First-principles data

| formula | symmetry | theory | result |
|---|---|---|---|
| KAc<sub>2</sub>TaO<sub>6</sub> | C2/m | r2SCAN shifted to the HSE06 gap | n (λ = 589 nm, E at 34° to c) 1.92; b-axis refractive index at 589 nm 1.93; n(589 nm) at 17° from the a axis 1.94 |
| CsNa<sub>2</sub>LiF<sub>4</sub> | Cmcm | r2SCAN shifted to the HSE06 gap | refractive index along the a axis at 589 nm 1.45; b-axis refractive index at 589 nm 1.44; c-axis refractive index at 589 nm 1.43 |
| Na<sub>2</sub>NiSeS | Cmc2<sub>1</sub> | r2SCAN shifted to the HSE06 gap | refractive index along the a axis at 589 nm 2.97; b-axis refractive index at 589 nm 2.28; c-axis refractive index at 589 nm 2.45 |
| InVO<sub>4</sub> (indium vanadate) | I4<sub>1</sub>/amd | r2SCAN shifted to the HSE06 gap | refractive index for 589 nm light polarised normal to the c axis 2.13; c-axis refractive index at 589 nm 2.29 |